BaRhIn [P213] by r2SCAN => states at the Fermi level 0.54 per eV per atom